SiZrO4 (space group #119), ε_biax = -3.6% in the (001) plane by GGA-PBE => strain perpendicular to the (001) plane 3.572 %
Na2ScBiSb (space group #129), ε_biax = +0.8% in the (001) plane by GGA-PBEsol => strain perpendicular to the (001) plane -0.478 %
Ga3AsSb2 (space group I-4m2), -3% biaxial strain in the (001) plane by GGA-PBEsol => strain perpendicular to the (001) plane 2.702 %
niobium phosphide (space group #109), ε_biax = +0.8% in the (001) plane by GGA-PBEsol => strain perpendicular to the (001) plane -0.651 %
Cd2HgS3 (space group #119), ε_biax = -2% in the (001) plane by r²SCAN => strain perpendicular to the (001) plane 2.982 %
Fe2Pt3Pd3 (space group P4mm), +0.8% biaxial strain in the (001) plane by GGA-PBEsol => strain perpendicular to the (001) plane -0.987 %
ruthenium dioxide (space group #136), ε_biax = -2.4% in the (001) plane by GGA-PBEsol => strain perpendicular to the (001) plane 1.763 %
TiV4Si3 (space group #140), ε_biax = +1.5% in the (001) plane by GGA-PBE => strain perpendicular to the (001) plane -0.894 %